{"compound": "SrNiAsH2", "space_group": "#194", "method": "DFT-r2SCAN", "average volume per atom [Å³/atom]": 14}
{"compound": "PtSeO3", "space_group": "#12", "method": "r2SCAN+rVV10", "average volume per atom [Å³/atom]": 15}